Simulation summary

[r²SCAN] Ag2Cu5 (I4/mmm): density of states within about 0.2 eV of the Fermi level = 0.283 states/eV per atom
[r²SCAN] YTaN2 (#156), P3m1 order with 38% unlike pairs: computed band gap = 0.00 eV
[GGA-PBEsol] NbNiSi (#44): density of states within about 0.2 eV of the Fermi level = 0.464 states/eV per atom, energy relative to the Pnma structure = 67.88 meV/atom
[HSE06] Y3LuC3 (Cc) (remark: doubtful: it includes the strain energy of another functional's geometry): formation energy = -0.38 eV/atom